* Pt4Ta2Zr2SiGe3 in Pm, 1/1 superlattice: DFT (PBEsol) electronic DOS in a window of about ±0.4 eV centered on the Fermi energy 0.475 states/eV per atom
* Fe3Co3Ni2 in P2/m, 1 + 1 superlattice: LAK electronic DOS in a window of about ±0.4 eV centered on the Fermi energy 0.680 states/eV per atom, degree of spin polarisation around EF -65.09 %, largest local spin magnetic moment μ_spin 2.918 μ_B
* TiCl2Br2 in P2/c: rev-vdW-DF2 formation energy per atom -1.61 eV/atom
* ZnCdSb2P2 in Pm, 2 + 2 superlattice: MS0 (remark: doubtful: it includes the strain energy of another functional's geometry) formation energy per atom 0.25 eV/atom
* La-Ag-Al compound LaAg2Al2 in I4/mmm: DFT (PBEsol) volume 20.9 A^3/atom
* Ta-Nb-W-Ga compound TaNb2WGa2 in P4mm, 2/2 superlattice: DFT (PBEsol) calculated bandgap 0.00 eV
* LaAuInGa2 in Imm2: vdW-DF calculated bandgap 0.00 eV
* Sc4SbAsS2 in R-3m, 1/1 superlattice: DFT-LDA electronic DOS in a window of about ±0.4 eV centered on the Fermi energy 0.446 states/eV per atom
* titanium aluminum boride TiAlB4 in P6/mmm, 1/1 superlattice: DFT (PBEsol) formation energy per atom -0.53 eV/atom
* Zr-Ti-Ag compound Zr2Ti2Ag in Cmme, 2/2 superlattice: HSE06 hybrid DFT (remark: doubtful: the cells may differ in a second way, such as a distortion that only some of them made, so their differences needn't come from the stated change) electronic DOS in a window of about ±0.4 eV centered on the Fermi energy 0.752 states/eV per atom
* barium strontium oxide BaSrO2 in P-6m2, 1/1 superlattice: DFT (PBEsol) volume 18.2 A^3/atom
* Pt-Cu compound PtCu3 in I4/mmm: DFT (PBEsol) calculated bandgap 0.00 eV [experimental value: PtCu3 (disordered fcc (A1), Fm-3m): band gap 0 eV (metallic, no gap)]
* cobalt nickel germanide CoNi3Ge2 in P4mm: EV93 electronic DOS in a window of about ±0.4 eV centered on the Fermi energy 0.796 states/eV per atom
* B19 AuTi: SevenNet-l3i5 (machine-learned potential) isotropic shear modulus μ (Hill approximation) 17.93 GPa, isotropic Young's modulus in the Voigt–Reuss–Hill (VRH) scheme 51.55 GPa, Poisson's ratio (Voigt–Reuss–Hill average) 0.438, polycrystalline longitudinal sound velocity 3.692 km/s, polycrystalline transverse sound velocity 1.229 km/s, Debye temperature ΘD from the average sound velocity 161.5 K
* magnesium platinum silicide MgPt2Si2 in Cmcm: M06-SX calculated bandgap 0.00 eV
* NpAl2 in P6/mmm: MACE-MPA-0 (machine-learned potential) formation energy per atom -0.11 eV/atom